[DFT (r2SCAN)] monoclinic TiNiAl₆ (space group C2, #5): D(E) averaged from about 0.4 eV below to about 0.4 eV above E_F = 0.386 states/eV per atom
[rVV10] monoclinic C₆FI₂N₃O₆ (space group C2, #5), uniaxially strained by +1% along [001]: mean atomic volume = 16 Å3/atom